r2SCAN meta-GGA run on LaGaO in Cmcm, (130)-oriented surface finished: work function φ = 2.48 eV
r2SCAN meta-GGA run on CoCu2Ga2 in I4/mmm, (110) surface finished: work function φ = 4.78 eV
r2SCAN meta-GGA run on scandium monosulfide (ScS) in P6₃/mmc, (202̄1)-oriented surface finished: work function φ = 3.61 eV
r2SCAN meta-GGA run on Sr₄Ta₃VO₁₂ in R3̄, (101̄4)-oriented surface finished: work function φ = 1.54 eV
r2SCAN meta-GGA run on monoclinic Co₄Al₁₃ in C2/m, (100)-oriented surface, no spin finished: work function φ = 4.23 eV
r2SCAN meta-GGA run on C14 Laves phase ZrRu₂, (112̄2)-oriented surface finished: work function φ = 4.23 eV
r2SCAN meta-GGA run on PdCu3Be4 in I4/mmm, (116) surface finished: work function φ = 4.78 eV
DFT (PBEsol) run on Hf₅Ir₃B in P6₃/mcm, (0001)-oriented surface finished: work function φ = 3.65 eV
r2SCAN meta-GGA run on MgMnB₄ in Cmmm, (221)-oriented surface finished: work function φ = 4.52 eV
r2SCAN meta-GGA run on Zr₂CN in R3̄m, (101̄4)-oriented surface finished: work function φ = 2.75 eV
r2SCAN meta-GGA run on Mn₃Al₄Ge₂ in Fdd2, (010)-oriented surface finished: work function φ = 4.20 eV
r2SCAN meta-GGA run on DyAlB₄ in Cmmm, (001)-oriented surface finished: work function φ = 3.21 eV